compound & theory & remark & through-sheet diffusion barrier from the deepest site [eV] \\
\hline
single Mo atom on freestanding monolayer 1H-WS$_2$ with an O_S substitutional defect in the upper face & HSE06+rVV10 on r2SCAN+rVV10 geometries & not checked against measurements; assumes that the spin changes freely; a lower state that displaces an atom of the sheet isn't counted & 3.61 \\
free-standing monolayer 1T-PtSe$_2$ with one Pt vacancy and one adsorbed Pd atom & RPBE on r2SCAN+rVV10 geometries & not checked against measurements; may not be converged; a much deeper state that heals the lattice may be missing; the highest hop lies on one face, not in the crossing & 1.89 \\
Ir single atom on pristine GaSe monolayer, free-standing & r2SCAN+rVV10 & not checked against measurements; may not be converged; assumes that the spin changes freely & 4.30 \\
lone rhodium (Rh) atom on free-standing pristine monolayer 1H-MoS$_2$, lattice stretched 6% in both in-plane directions & HSE06+rVV10 on r2SCAN+rVV10 geometries & not checked against measurements & 1.57 \\
one Ag atom on free-standing graphene with a divacancy whose 4 rim atoms are replaced by N & RPBE on r2SCAN+rVV10 geometries & not checked against measurements; leaving the opening costs more; this method shows no barrier at that structure & -0.02 \\
Al single atom on free-standing 1L 1H-MoS$_2$ with an opposite-face S divacancy at minimum separation, at 2% biaxial tensile strain & RPBE on r2SCAN+rVV10 geometries & not checked against measurements & 1.91 \\
Ir adatom on a free-standing h-BN monolayer with a 21.8° 5-7 grain boundary with N-N bonds & r2SCAN+rVV10 & not checked against measurements; the highest hop lies on one face, not in the crossing & 2.15 \\
lone manganese atom on a free-standing one-layer GaS membrane with one missing S atom in the top face & HSE06+rVV10 on r2SCAN+rVV10 geometries & not checked against measurements; leaving the opening costs more & 2.28 \\
lone nickel atom on a free-standing one-layer GaSe membrane with one missing Se atom in the top face & HSE06+rVV10 on r2SCAN+rVV10 geometries & not checked against measurements & 2.47 \\
lone ruthenium atom on a free-standing one-layer GaSe membrane with one missing Se atom in the top face & r2SCAN+rVV10 & not checked against measurements; the highest hop lies on one face, not in the crossing; assumes that the spin changes freely; leaving the opening costs more & 5.35 \\
one Nb atom on a perfect, vacancy-free 1H-WSe$_2$ ML sheet (freestanding) & RPBE on r2SCAN+rVV10 geometries & not checked against measurements; assumes that the spin changes freely; a lower state that displaces an atom of the sheet isn't counted & 0.75 \\
lone molybdenum (Mo) atom on free-standing pristine monolayer 1H-MoS$_2$, lattice stretched 6% in both in-plane directions & RPBE on r2SCAN+rVV10 geometries & not checked against measurements; may not be converged; assumes that the spin changes freely & 2.02 \\
one Sc atom on free-standing pristine monolayer 1T-PtSe2 & r2SCAN+rVV10 & not checked against measurements; may not be converged & 1.65 \\
lone Cu atom on a substrate-free pristine hexagonal bilayer SiO$_2$ membrane & rev-vdW-DF2 on r2SCAN+rVV10 geometries & not checked against measurements & 0.35 \\
lone ruthenium atom on a free-standing one-layer InSe membrane with one missing Se atom in the top face & r2SCAN+rVV10 & not checked against measurements; assumes that the spin changes freely; leaving the opening costs more & 4.17 \\
1T-TiS$_2$ monolayer, free-standing, with adjacent upper-face and lower-face S vacancies at minimum separation and one Rh atom & HSE06+rVV10 on r2SCAN+rVV10 geometries & not checked against measurements; the empty opening is metastable; assumes that the spin changes freely & 0.90 \\